{"compound": "Pd₃W", "space_group": "I4/mmm", "system": "(1 0 0) slab, thickness t = 7.7 Å", "method": "EAM (force field)", "E_surf [J m⁻²]": 1.7}
{"compound": "Co₄CrFe₃", "space_group": "Fmm2", "method": "MEAM (force field)", "shear modulus (VRH average) [GPa]": 73.01, "Young's modulus (Voigt–Reuss–Hill average) [GPa]": 196.4, "frequency of the highest optical mode at Γ in the computed cell [1/cm]": 314.0, "excess enthalpy over a mechanical mixture of Pmma CrCo and Pmma FeCo [meV/atom]": -17.62, "Poisson's ratio (Voigt–Reuss–Hill average)": 0.345, "longitudinal acoustic velocity (polycrystalline average) [km s⁻¹]": 6.116}
{"compound": "NiAgCu2Al6", "space_group": "Cm", "system": "(010) surface, 8.2 Å film", "method": "HSE", "remark": "doubtful: it includes the strain energy of another functional's geometry", "E_surf [J m⁻²]": 1.1}
{"compound": "Fe₂TiZr", "space_group": "P4/mmm", "system": "(1 1 0) slab, thickness t = 4.3 Å", "method": "EAM (force field)", "E_surf [J m⁻²]": 2.2}